Calculated properties

r2SCAN-D4//ωB97X-D3(BJ) run on the gas-phase reaction Si(CH3)3(N(CH3)2) + Si(CH3)(OSiH3)3 → Si(CH3)4 + Si(OSiH3)3(N(CH3)2), second reactant: a molecular model of a methyl; surface modeled: a low-k organosilicate (remark: not checked against measurements) finished: singlet TS enthalpy relative to isolated reactants (T = 298 K) = 221.1 kJ/mol
TASK on r2SCAN+rVV10 geometries run on a shorted capacitor of polar (Pca21) Hf0.5Zr0.5O2 (001) between Ti-ended TiN(111) electrodes, 8 cation planes thick, ordered alloy, rock-salt TiN strained to fit the film, abrupt single-domain model, polarization counted from cubic fluorite, with 1 O added for each outermost cation at its top interface, at the bottom electrode (remark: the same calculation in r2SCAN+rVV10 missed its lab check; a band edge is near the Fermi level in r2SCAN+rVV10, so carriers may spill into the film; includes any change in the interface's bonding) finished: switching-induced shift of the electron injection barrier (P away from minus toward the electrode) = 0.48 eV
transition-state theory on r2SCAN+rVV10 run on SiO2(101) (α-cristobalite, 4.9 single SiOH/nm²), reaction aniline → NHPh* + H* (by N-H scission, opening one of the surface's Si-O bonds), 1.63 nm² supercell, gas pressure 10 Pa (remark: this method missed its lab check on sticking probabilities; with estimated vibrations) finished: lg(A/s⁻¹) for the forward reaction of the adsorbed reactant, T = 250 °C = 11.7, base-10 logarithm of the unimolecular rate constant from the adsorbed state in s⁻¹ at 250 °C = -7.2
r2SCAN+rVV10 run on rhombohedral GeTe, lithium-on-germanium substitution (Li_Ge) finished: QTAIM charge of the Li atom with the defect in the -1 charge state = 0.89 e
r²SCAN run on monoclinic (P21/c) HfO2, clamped to the polar phase's (101) plane at +1% biaxial strain, in its own lowest orientation (remark: not checked against measurements; the monoclinic phase is strongly distorted) finished: shortest lattice parameter of the pseudocubic cell = 5.080 Å, length of the middle pseudocubic axis = 5.134 Å, longest pseudocubic axis = 5.555 Å
optB88-vdW//rev-vdW-DF2 run on HCO adsorbed on Al/Rh-terminated RhAl(110) (remark: the same calculation in rev-vdW-DF2 missed its lab check) finished: formation energy taking CH4(g), H2O(g) and H2(g) as reference states = 1.30 eV
r²SCAN run on amorphous InGaZnO4 (quenching rate = 3 K/ps) with one O atom replaced by Cl, charge +1, as a chloride ion, with Cl bonded to Zn at 2.40 Å, In at 2.55 Å, Zn at 2.85 Å (remark: a learned potential made the glass) finished: ω_max of the defect (harmonic, host fixed) = 272 cm^-1, net atomic charge of that Cl from Bader analysis = -0.66 e
binary-encounter-Bethe (BEB) theory on Hartree-Fock orbitals with an ωB97M-V threshold run on gaseous Hf(MeCp)2Me(OMe), name: methoxo(methyl)bis(methylcyclopentadienyl)hafnium (remark: not checked against measurements; Hartree-Fock's electronic state may differ from DFT's) finished: total cross section for ionization by electron impact at 10 eV = 0.941 Å², total cross section for ionization by electron impact at 12 eV = 2.76 Å², total cross section for ionization by electron impact at 15 eV = 6.04 Å², total cross section for ionization by electron impact at 20 eV = 13.8 Å², total cross section for ionization by electron impact at 30 eV = 25.6 Å², total cross section for ionization by electron impact at 50 eV = 35.5 Å²